optB88-vdW//r2SCAN+rVV10 gives bis(acetylacetonato)dicarbonylruthenium adsorbed on a full inhibitor layer of butanethiol (bound by BuSH → C4H9S* + ½ H2; 5.6 per nm²), less one molecule per cell, on clean TiN(100) (1.78 nm² cell) (remark: not checked against measurements; its electronic state is in doubt; the reference layer relaxed to a lower form) an E_ads of the molecule (negative = bound) of -0.80 eV.
optB88-vdW//r2SCAN+rVV10 gives bis(cyclopentadienyl)ruthenium adsorbed on fully OH-covered 4H-SiC(0001) with one OH on each top Si site (0.98 nm² cell) (remark: not checked against measurements; on the hexagonally stacked one of this polytype's two terraces) an E_ads of the molecule (negative = bound) of -0.65 eV.
HSE06-D3(BJ)//r2SCAN+rVV10 predicts that Mo(CO)6 adsorbed on hydroxylated monoclinic HfO2(-111), with 2.3 terminal OH and 2.3 bridging OH per nm² (1.31 nm² cell) (remark: not checked against measurements) has an E_ads of the molecule (negative = bound) of -0.98 eV.
rev-vdW-DF2//r2SCAN+rVV10 gives MoO2Cl2 adsorbed on a full inhibitor layer of butanethiol (bound by BuSH → C4H9S* + ½ H2; 6.1 per nm²), less one molecule per cell, on clean (110) surface of tungsten (1.48 nm² cell) (remark: not checked against measurements; it binds more strongly between the inhibitors; the adsorbed precursor is ionized, so this holds only at about one per cell; the reference layer relaxed to a lower form) an E_ads of the molecule (negative = bound) of -0.84 eV.
rev-vdW-DF2//r2SCAN+rVV10 predicts that tricarbonyl(trimethylenemethane)ruthenium adsorbed on a full inhibitor layer of pyridine (bound by pyridine → C5H4N* + ½ H2; 4.2 per nm²) on clean (111) surface of platinum (1.67 nm² cell) (remark: not checked against measurements) has an E_ads of the molecule (negative = bound) of -0.43 eV.
optB88-vdW//r2SCAN+rVV10 gives dicarbonyl(methylcyclopentadienyl)(nitrosyl)molybdenum adsorbed on a full inhibitor layer of acetic acid (bound by AcOH + OH* → C2H3O2* + H2O; 3.4 per nm²), less one molecule per cell, on amorphous SiO2 surface with an OH density of 4.1 nm⁻² (1.45 nm² cell) (remark: not checked against measurements; one patch of a glass that a learned potential made; the slab has a lower form) an E_ads of the molecule (negative = bound) of -0.95 eV.
optB88-vdW//r2SCAN+rVV10 predicts that Co(CO)3(NO) adsorbed on a full inhibitor layer of (dimethylamino)trimethylsilane (bound by SiMe3(NMe2) → SiC5H14N* + ½ H2; 1.9 per nm²), less one molecule per cell, on clean (0001) surface of ruthenium (1.57 nm² cell) (remark: not checked against measurements) has an E_ads of the molecule (negative = bound) of -3.39 eV.
r2SCAN+rVV10 predicts that HfCl4 adsorbed on a full inhibitor layer of butanethiol (bound by BuSH + NH2* → C4H9S* + NH3; 3.4 per nm²) on dimerized Si(100)-(2×1) slab bearing one NH2 per dimer along one side of the row and one H per dimer along the other (1.18 nm² cell) (remark: not checked against measurements) has an E_ads of the molecule (negative = bound) of -0.87 eV.
rev-vdW-DF2//r2SCAN+rVV10 predicts that MoCl5 adsorbed on a full inhibitor layer of acetic acid (bound by AcOH + OH* → C2H3O2* + H2O; 4.1 per nm²) on amorphous MoO3 with 4.1 OH/nm² (model of the native oxide on Mo) (1.46 nm² cell) (remark: not checked against measurements; a structure isn't fully relaxed; one patch of a glass that a learned potential made; the reference layer relaxed to a lower form) has an E_ads of the molecule (negative = bound) of -0.98 eV.
rev-vdW-DF2//r2SCAN+rVV10 predicts that tetrakis(dimethylamido)hafnium adsorbed on a full inhibitor layer of aniline (bound by aniline → C6H6N* + ½ H2; 3.9 per nm²) on Mo(110) with a (2×1) array of threefold-coordinated O adatoms at a coverage of 0.5 ML (1.82 nm² cell) (remark: not checked against measurements) has an E_ads of the molecule (negative = bound) of -0.66 eV.
optB88-vdW//r2SCAN+rVV10 gives Si(NCO)4 adsorbed on clean (111) surface of copper (0.88 nm² cell) (remark: not checked against measurements) an E_ads of the molecule (negative = bound) of -0.74 eV.
HSE06-D3(BJ)//r2SCAN+rVV10 predicts that MoO2Cl2 adsorbed on a full inhibitor layer of acetylacetone (enol) (bound by Hacac + OH* → C5H7O2* + H2O; 2.8 per nm²), less one molecule per cell, on wurtzite-type CoO(0001) surface with a bridging OH coverage of 5.7 nm⁻² (model of the native oxide of Co) (1.40 nm² cell) (remark: not checked against measurements; includes a rearrangement of the surface) has an E_ads of the molecule (negative = bound) of -3.30 eV.